First-principles data

Crystal, Symmetry, System, Theory, Remark, Result
In₂CS, R3m, "(112̄0) surface plane, 5.8 Å slab", DFT (LDA), -, electron affinity 4.7 eV
InAlO₃, C2/m, "(100) surface plane, 18.9 Å slab", PBE0@PBE, -, electron affinity 3.3 eV
FeB-type TiSi, -, "(001) surface plane, 9.8 Å slab", DFT (LDA), -, density of states within about 0.2 eV of the Fermi level 0.830 states/eV per atom
CoAg, R3̄m, "neutral Co on the Ag site (Co_{Ag}), 32-atom simulation cell", DFT (r2SCAN), -, density of states within about 0.4 eV of the Fermi level 0.636 states/eV per atom; spin polarisation near the Fermi level -58.15 %; net spin moment of the cell 31.63 μB; largest spin moment on one atom 2.044 μB
Na₃Ag₂F₅, Immm, -, DFT-PBE, without LO-TO splitting, highest zone-center phonon 325 cm-1
ordered InAs₀.₈Sb₀.₂, I4̄m2, -, DFT-PBEsol, doubtful, elastic constant C44 31.59 GPa; Poisson's ratio (Hill average) 0.303; Vickers hardness (empirical estimate) 3.600 GPa; longitudinal speed of sound in a polycrystal 3.878 km/s; transverse speed of sound in a polycrystal 2.062 km/s; elastic Debye temperature 222.1 K
HInO₂, Pmn2₁, "(100) surface plane, 4.9 Å slab", DFT-PBEsol, -, distance between the film's outermost nuclei 3.541 Å; shortest distance between two atoms 1.052 Å
Ga₃PAs₂, Imm2, "(100) surface plane, 7.9 Å slab", DFT-PBEsol, -, mean distance to the nearest neighbour 2.369 Å; distance between the film's outermost nuclei 6.502 Å; shortest distance between two atoms 2.324 Å